Calculated properties

Compound  System  Method  Remark  Result
Yb-doped rocksalt GaN with 25% of the cation sites substituted  0 GPa, Ga36Yb12N48 quasirandom supercell, single configuration  PBEsol  the same calculation in HSE06 missed its lab check; 4f levels left out  calculated band gap (counting any defect levels) 1.47 eV
180° polarization domain wall on the (010) plane of orthorhombic Hf0.5Zr0.5O2 (space group No. 29, Pca2_1)  with the tetragonal pattern reversed and the polar layers shifted by half a cell, cations ordered in planes that alternate along c, at +1% biaxial strain across the polar axis  r2SCAN+rVV10  not checked against measurements  calculated band gap (of a single domain, on the supercell's k-mesh) 4.50 eV; calculated band gap (with the walls, on the supercell's k-mesh) 4.01 eV; valence band edge relative to a single domain's 0.34 eV; conduction band edge relative to a single domain's -0.15 eV